First-principles data

[Stillinger-Weber (force field)] Zn3Cd4S5Te2 [#160], pressure: 3 GPa (remark: without LO-TO splitting): highest Γ-point phonon frequency = 457 cm^-1
[r2SCAN] HfTaNbAl9 [Fmm2]: theoretical density = 5.970 g/cm^3, mean nearest-neighbour distance = 2.713 Å, length of lattice vector a = 5.462 Å, cell length b = 8.644 Å, lattice parameter c = 16.38 Å, Hf-site bond length averaged over the 12 nearest neighbours = 2.851 Å